Task: estimate the r2SCAN+rVV10 result for yttrium-doped tetragonal ZrO2 (space group P42/nmc) with Y on 6.25% of its cation sites and compensating vacancies on 1.56% of its O sites (epitaxially strained to the (111) plane of the polar phase at -3% biaxial strain, in its own lowest-energy orientation, single Zr30Y2O63 SQS) (remark: the tetragonal cell is distorted, and is tetragonal only on average).
Answer: ⟨Z*⟩ of Y 4.00 e, ⟨Z*⟩ of Zr 5.36 e and ⟨Z*⟩ of O -2.68 e

Task: estimate the r2SCAN+rVV10 result for polar orthorhombic (Pca21) HfO2 with Y on 6.25% of the cation sites and compensating vacancies on 1.56% of the O sites ((111) film at +1% biaxial strain, one quasi-random Hf30Y2O63 cell).
Answer: ⟨Z*⟩ of Y 3.95 e, ⟨Z*⟩ of Hf 5.17 e and ⟨Z*⟩ of O -2.59 e